Simulation summary

* trigonal MgBeO₂ (space group P3m1): SevenNet-0 (machine-learned potential) (remark: without LO-TO splitting) highest zone-center phonon 827 cm⁻¹
* TaNbP2 (space group Imm2), +1.6% biaxial strain in the (001) plane: SevenNet-l3i5 (machine-learned potential) (remark: without LO-TO splitting) highest zone-center phonon 318 cm⁻¹
* monoclinic SnGeTe₂ (space group Cm), +1.2% [001]/[010] shear strain: HSE06 theoretical smallest direct gap 0.518 eV
* trigonal HfSnC₂ (space group P3m1): WC (remark: doubtful: it includes the strain energy of another functional's geometry) formation energy 0.2 eV per atom
* tetragonal YPaO₄ (space group I4₁/amd), biaxially strained by +4.5% in the (001) plane, cell otherwise fixed: r2SCAN+D3(BJ) electron effective mass 2.51 electron masses
* orthorhombic In₄Al₂N₃As₃ (space group Pmm2), (001) plane strained biaxially by -3%: PBE density of states within about 0.4 eV of the Fermi level 0.210 states/eV per atom
* rhombohedral ZnSiN₂ (space group R3m), (0001) plane strained biaxially by -1%: PBE (remark: doubtful) static dielectric constant 11
* trigonal CaMg₂Sb₂ (space group P3̄m1): PBE+D3(BJ) bulk modulus 45 GPa
* monoclinic CuSn₃ (space group C2/m): r2SCAN (remark: doubtful: it includes the strain energy of another functional's geometry) formation energy 0.2 eV per atom
* cubic GeSn₇ (space group P4̄3m), -0.8% strain applied along the [110] axis: PBEsol+D3(BJ) density of states within about 0.2 eV of the Fermi level 0.077 states/eV per atom
* orthorhombic Li₂GeO₃ (space group Cmc2₁): PBEsol longest distance from Li to its first shell of neighbours 2.128 Å
* orthorhombic CO₂ (space group Fddd): HSE06@PBE theoretical band gap 7.7 eV